DFT results

crystal; case; theory; remark; Bader charge of Al [e]; net spin moment [μB]
densified a-SiO2 with one extra Al atom; charge +1, mean over cells' lowest sites; r²SCAN; the glass is a bond-switching model; 2.50; 0